Calculated properties

ScGa3Al2P6 (C222) was studied in GGA-PBEsol, where its formation energy equals -0.50 eV/atom. Within r2SCAN+SOC, a Zr-for-W substitution in δ-tungsten mononitride (P-6m2) (1/18 substitution) is found to have a substitution energy of -3.84 eV. NiAgBi2 (P-3m1) was studied in PET-OMat-S (machine-learned potential), where its volume equals 23.2 Å³/atom. Within r²SCAN, SrMg2PtIn (I4mm) is found to have a lattice constant a of 4.430 Å, a lattice constant c of 12.61 Å, a density of 5.988 g/cm³, a mean distance to the nearest neighbour of 2.841 Å and a shortest distance between two atoms of 2.699 Å. Within rev-vdW-DF2, Sn2O3 (R-3) is found to have a formation energy of -1.64 eV/atom. A neutral Ag antisite on the Pt site (site 2 of 3) in Pt5AgZn4 (P4/mmm) (40-atom supercell, referenced to the pure elements) was studied in GGA-PBEsol, where its formation energy equals 0.77 eV. A neutral O vacancy in AmOCl (P4/nmm) (24-atom cell) was studied in r²SCAN, where its net spin moment of the cell equals 50 μB and its largest spin moment on one atom equals 5.563 μB. Within GGA-PBEsol, a N-for-C substitution in Ge2Si5C (Amm2) (1/4 substitution) is found to have a substitution energy of -1.31 eV. Within GGA-PBEsol, MoCo2 (Cmcm) is found to have a bulk modulus of 286 GPa. Within r2SCAN+D3(BJ)-ATM, a neutral Ir vacancy (11-fold site) in Zr2Ir3In2 (R-3m) (28-atom cell, from the pure elements) is found to have a formation energy of 2.20 eV. Within GGA-PBEsol, Zr4CuGa (P4/mcc) is found to have a volume of 19.0 Å³/atom. Within r2SCAN+SOC, a (11-20)-oriented surface of Nb2WMoC4 (P3m1) (7.4 Å thick) (remark: doubtful: it includes the strain energy of another functional's geometry) is found to have a surface energy of 3.05 J/m2. A (001) film of MgYPd (around 13 Å in thickness, indices relative to the ordered structure's axes, outermost Y exchanged for Lu) was studied in r²SCAN, where its density of states within about 0.2 eV of the Fermi level equals 0.662 states/eV per atom. LaPrMo4Si4C2 (I4/mmm) was studied in r²SCAN, where its formation energy equals -0.52 eV/atom. The (010) surface of MgZn3O4 (P21/m) (7.5 Å film) was studied in HSE (remark: doubtful: it includes the strain energy of another functional's geometry), where its surface energy equals 1.81 J/m2. Within r²SCAN, MnCoCuAl (F-43m) (remark: doubtful: it includes the strain energy of another functional's geometry) is found to have an energy of mixing from MnCo2Al and MnCu2Al in the Fm-3m structure of 27.39 meV/atom. NaCu2N (P4/mmm) was studied in RPA@r2SCAN (remark: doubtful: the cell and its end members may not have kept one structure), where its energy of mixing from Cu3N and Na3N in the Pm-3m structure equals -158.3 meV/atom. Within HSEsol, a (100)-oriented surface of MoAlSb (I4mm) (8.6 Å thick) is found to have a work function of 4.47 eV. A (10-10)-oriented surface of Au3Cu (R-3m) (8.2 Å thick) was studied in r²SCAN, where its surface energy equals 1.08 J/m2. A neutral Sn antisite on the Ag site (12-fold site) in Ag5InSn (P4/mmm) (28 atoms/cell) was studied in r²SCAN, where its mean outward shift of the defect site's first shell of neighbours equals 0.047 Å and its largest shift of a host atom equals 0.061 Å. A (100)-oriented surface of Cs4Cl3Br (I4/mmm) (3.5 Å thick) was studied in r²SCAN, where its surface energy equals 0.12 J/m2. Within HISS, a Ga-for-Mg substitution in MgVO3 (Cmcm) (1/6 substitution) (remark: doubtful) is found to have a calculated widest gap near the Fermi level of 2.841 eV. Within GGA-PBEsol, an As-for-Se substitution (site 2 of 3) in a sheet of PtSSe (1/9 substitution) (remark: doubtful) is found to have a work function of 5.40 eV. Within GGA-PBEsol, Na substituting for Hf in HfMoCr4 (F-43m) (1 in 4) is found to have a density of states within about 0.4 eV of the Fermi level of 0.845 states/eV per atom. PtPdNi2Si2Ge2 (Pm) was studied in MACE-MPA-0 (machine-learned potential), where its volume equals 14.4 Å³/atom. Within HSE, a (100)-oriented surface of La4InTe3 (I4/mmm) (6.4 Å thick) is found to have a calculated band gap of 0.00 eV. Sn substituting for Al (site 2 of 5) in Ti2NbAl9 (C2/m) (1 in 27) was studied in SCAN (remark: doubtful: it includes the strain energy of another functional's geometry), where its substitution energy equals 0.32 eV. A sheet of AuInTe2 (Pccm) (4-layer stack) was studied in r2SCAN+D3(BJ), where its calculated smallest direct gap equals 1.398 eV. A sheet of Sb2Se2S was studied in GGA-PBEsol, where its mean distance to the nearest neighbour equals 2.631 Å, its height between the outermost atoms equals 5.961 Å, its lattice constant a equals 3.927 Å, its lattice constant b equals 9.885 Å, its mean distance from S to its nearest neighbour equals 2.536 Å and its mean distance from Se to its nearest neighbour equals 2.702 Å. A neutral O interstitial in LaIrSbO6 (P312) (27-atom cell, from the pure elements) was studied in r²SCAN, where its formation energy equals 0.85 eV. Within SevenNet-l3i5 (machine-learned potential), Be2SeTe (I-42d) (remark: without LO-TO splitting) is found to have a highest zone-center phonon frequency of 495 cm-1. A (11-20) film of Sc2SiS (parent-cubic {110} orientation, thickness of about 7 Å, with replacement of the outermost scandium by gallium) was studied in r²SCAN, where its work function equals 4.51 eV.